Calculated properties

With DFT-r2SCAN, we obtain for Ni2 Pd5 in I4/mmm, no. 139 an elastic constant (C11) of 290 GPa, an elastic constant (C12) of 111 GPa, an elastic constant (C13) of 171 GPa, an elastic constant (C33) of 228 GPa, an elastic constant (C44) of 90.3 GPa and an elastic constant (C66) of 52.5 GPa.